Computed values

| Crystal | Space group | Case | Functional | Remark | Result |
|---|---|---|---|---|---|
| HfPtPd2Te8 | P3m1 | neutral antisite Pd on the Te sublattice (site 2 of 8), 36-atom supercell | DFT (r2SCAN) | - | largest shift of a host atom 0.275 Å |
| V2CdBr6 | C2/m | - | rev-vdW-DF2 | - | calculated band gap 0.75 eV |
| SiSn | P63mc | (11-20) slab, 6.3-Å-thick slab passivated with hydrogen | DFT (PBEsol) | - | electron affinity 3.11 eV |
| ScZr2Al3 | Imma | - | r2SCAN+SOC | doubtful: it includes the strain energy of another functional's geometry | energy of formation -0.48 eV/atom |
| BaPt4In6 | P-6m2 | neutral antisite In on the Pt sublattice (8-fold site), 33-atom supercell, elemental reference states | PET-MAD-S 1.6 (machine-learned potential) | - | defect formation energy 1.12 eV |
| Li2Y2I5Br3 | Cm | - | rev-vdW-DF2 | - | energy of mixing from LiYI4 and LiYBr4 in the P2/m structure 5.843 meV/atom |
| KHO | P21/c | substitutional Na on the K site, on 1 of 24 sublattice sites | DFT (r2SCAN) | - | substitution energy 0.27 eV |
| Y5Ge3 | P63/mcm | neutral Xe interstitial defect, 32-atom host supercell, Ge-rich regime | BLYP | doubtful: it includes the strain energy of another functional's geometry | defect formation energy 5.00 eV |
| RbAu2PSe4 | I222 | (010) slab, 8.0 Å thin film | PET-OMAD-S (machine-learned potential) | - | surface energy 0.09 J/m2 |
| Sr2ZnO3 | C2/c | - | r2SCAN+D3(BJ) | - | mean electronic relative permittivity 3.701; long-wavelength refractive index (mean over directions) 1.924 |
| NaScGe2O6 | C2/c | (001) surface, 5.3 Å film | BEEF-vdW | - | ionization energy 6.30 eV |
| GaAl7P3As5 | Pm | Cd substituting for Al (site 6 of 7), 1 in 14 | DFT (r2SCAN) | - | lattice constant a 9.773 Å; lattice constant b 3.942 Å; lattice constant c 9.771 Å; mean distance from the doped site to its 4 nearest neighbours 2.582 Å; change in volume per atom 1.202 % |
| InGa4AlN6 | P3 | - | DFT (r2SCAN) | - | mean electron mass 0.19 m_e |
| Hf2SnSSe5 | P3m1 | substitutional Al on the Sn site, on 1 of 4 sublattice sites | r2SCAN+rVV10 | doubtful: the moment doesn't fit the electron count, so bands are partly filled on this k-mesh | net spin moment of the cell 0.685 μB; largest spin moment on one atom 0.070 μB |
| TiTaIr2Co4 | Pmm2 | neutral antisite Ta on the Ti sublattice, 32-atom supercell, elemental reference states | DFT (r2SCAN) | - | defect formation energy 0.22 eV |
| TaWV2S8 | Pmm2 | substitutional Al on the vanadium site (site 1 of 2), on 1 of 4 sublattice sites | r2SCAN+rVV10 | - | density of states within about 0.4 eV of the Fermi level 0.321 states/eV per atom; spin polarisation near the Fermi level 1.21 %; largest spin moment on one atom 1.333 μB |
| rutile-type PdF2 | P42/mnm | (001) slab, 3.5 Å thin film | DFT (PBEsol) | - | calculated band gap 0.00 eV |
| Sc5Pd4Al | P4/mmm | - | DFT (PBEsol) | - | density of states within about 0.2 eV of the Fermi level 0.657 states/eV per atom |
| Ti2Co7 | Fmmm | (001) slab, 17.4 Å thin film | SevenNet-l3i5 (machine-learned potential) | - | surface energy 1.86 J/m2 |
| HfZrPt2 | P4mm | - | DFT (LDA) | - | density of states within about 0.4 eV of the Fermi level 0.867 states/eV per atom |
| HfNAt | Pmmn | - | r2SCAN+rVV10 | - | mean electron mass 0.40 m_e |
| Ga4AlN4P | Imm2 | neutral Al-on-P antisite, 50-atom cell | MS-PBEl | - | density of states within about 0.4 eV of the Fermi level 0.082 states/eV per atom |
| Mg2PtPd3 | Cmmm | (100) slab, 6.0 Å thin film | DFT (r2SCAN) | - | density of states within about 0.2 eV of the Fermi level 0.619 states/eV per atom |
| Na2SrCoO4 | I-4 | (100) slab, 11.4 Å thin film | DFT (r2SCAN) | - | largest spin moment on one atom 2.078 μB |
| Ti3Al7 | C2/m | (110) slab, 7.5 Å thin film | SCAN+rVV10 | doubtful: it includes the strain energy of another functional's geometry | surface energy 2.00 J/m2 |
| Ti6Ge2Si | P31m | neutral Ge vacancy defect, 54-atom supercell, elemental reference states | DFT (r2SCAN) | - | defect formation energy 3.85 eV |
| InAlSe2 | P-1 | (010) slab, 20.2 Å thin film | hybrid DFT (HSE06) | - | ionization energy 5.28 eV |
| D019 WCo3 | P63/mmc | substitutional Ir on the W site, on 1 of 6 sublattice sites | PBEsol+DMFT | - | largest lasting moment of a d shell in the paramagnet 0.274 μB; largest instantaneous moment of a d shell 1.474 μB |
| BeCdHgTe3 | Cm | neutral Hg vacancy defect, 36-atom supercell, elemental reference states | MACE-MPA-0 (machine-learned potential) | - | defect formation energy 0.65 eV |
| In2BiSbS4 | P2/m | - | BEEF-vdW | doubtful: it includes the strain energy of another functional's geometry | energy of mixing from InBiS2 and InSbS2 in the R-3m structure -0.714 meV/atom |
| Hf3Zn2In | P4/mmm | (101) slab, 11.7 Å thin film | r2SCAN+rVV10 | - | surface energy 2.10 J/m2 |
| CsRbC2 | Pnma | neutral antisite Cs on the Rb sublattice, 32-atom supercell, elemental reference states | hybrid DFT (HSE06) | doubtful: it includes the strain energy of another functional's geometry | defect formation energy 0.13 eV |